| Formula | Symmetry | Case | Theory | Remark | Result |
|---|---|---|---|---|---|
| α-quartz silica | P3_221 | Pt_i center, lowest-energy structure taken separately for each charge | DD-r2SCAN | the supercell may bias an open shell's anisotropy; not checked against measurements | dE_f/dε_∥ ((001) biaxial strain, tension positive, charge state +1, EF = E_VBM) -85 meV/%; strain derivative of the defect formation energy for uniaxial stress along [100] (tensile strain positive), charge state +1, EF at the VBM, minimum over defect orientations -53 meV/%; max. dE_f/dε over orientations (uniaxial stress ∥ [100], tensile ε > 0, q = +1, EF = E_VBM) -11 meV/% |
| c-indium oxide | - | (Al_In–N_O) defect complex, lowest-energy structure taken separately for each charge | HSE06 | the supercell may bias an open shell's anisotropy; not checked against measurements | minimum dE_f/dε over defect orientations for biaxial tensile strain in the (001) plane, charge state 0 78 meV/%; biaxial strain coefficient of the defect formation energy ((001) plane, tensile positive), highest value over all orientations, charge state 0 128 meV/%; strain sensitivity of the defect formation energy under [110] uniaxial tensile stress, signed minimum over orientations (q = 0) 22 meV/%; strain derivative of the defect formation energy for uniaxial stress along [110] (tensile strain positive), charge state 0, maximum over defect orientations 54 meV/% |
| β-silicon nitride | P6_3/m | (Mg_Si–O_i) defect complex, lowest-energy structure taken separately for each charge | r2SCAN | the supercell may bias an open shell's anisotropy; not checked against measurements | dE_f/dε_∥ ((001) biaxial strain, tension positive, charge state -1, EF = E_VBM) -251 meV/%; strain derivative of the defect formation energy for uniaxial stress along [100] (tensile strain positive), charge state -1, EF at the VBM, minimum over defect orientations -99 meV/%; max. dE_f/dε over orientations (uniaxial stress ∥ [100], tensile ε > 0, q = -1, EF = E_VBM) -57 meV/% |
| baddeleyite-type hafnium oxide | - | Pb_Hf center, lowest-energy structure taken separately for each charge | HSEsol | the supercell may bias an open shell's anisotropy; not checked against measurements | dE_f/dε_∥ ((001) biaxial strain, tension positive, charge state +1, EF = E_VBM) -78 meV/%; strain derivative of the defect formation energy under uniaxial tension along [100], charge state +1, Fermi level at the VBM -4 meV/% |
| θ-alumina | - | V_O center, lowest-energy structure taken separately for each charge | DD-r2SCAN | the supercell may bias an open shell's anisotropy; not checked against measurements | dE_f/dε_∥ ((001) biaxial strain, tension positive, charge state -1, EF = E_VBM) 30 meV/%; strain derivative of the defect formation energy under uniaxial tension along [100], charge state -1, Fermi level at the VBM -16 meV/% |
| InGaZnO4 | P2/m | W on In's site next to a vacancy of Ga, with its cations ordered, in its lowest form at each charge | HSE06 | the supercell may bias an open shell's anisotropy; not checked against measurements | dE_f/dε_∥ ((001) biaxial strain, tension positive, charge state +2, EF = E_VBM) 120 meV/%; strain derivative of the defect formation energy under uniaxial tension along [100], charge state +2, Fermi level at the VBM 37 meV/% |
| β-Ga2O3 | C2/m | Mo on Ga's site, in its lowest form at each charge | r2SCAN | the supercell may bias an open shell's anisotropy; not checked against measurements | dE_f/dε_∥ ((001) biaxial strain, tension positive, charge state +1, EF = E_VBM) -76 meV/%; strain derivative of the defect formation energy under uniaxial tension along [100], charge state +1, Fermi level at the VBM -2 meV/% |
| cubic magnesium oxide | Fm-3m | C_O center, lowest-energy structure taken separately for each charge | HSE06 | the supercell may bias an open shell's anisotropy; not checked against measurements | dE_f/dε_∥ ((001) biaxial strain, tension positive, charge state -1, EF = E_VBM) -139 meV/%; strain derivative of the defect formation energy for uniaxial stress along [110] (tensile strain positive), charge state -1, EF at the VBM, minimum over defect orientations -87 meV/%; max. dE_f/dε over orientations (uniaxial stress ∥ [110], tensile ε > 0, q = -1, EF = E_VBM) -45 meV/% |